Computed values

Compound & Method & Remark & d$_{TS}$(ad–Co), shortest, lowest-barrier hop [Å] & Perpendicular height at the transition state for the most favourable hop, referenced to the clean surface's highest atom [Å] & Bader charge at the saddle point of the lowest-barrier hop [e] & Hirshfeld spin moment (absolute value) of the diffusing adatom at the top of the lowest hopping barrier [Bohr magnetons] \\
\hline
single Ru adatom on the Co(0001) surface alloy with 25 at.% Zr in the outermost layer & RPBE & the added element's arrangement is assumed & 2.25 & 1.29 & -0.63 & 1.35 \\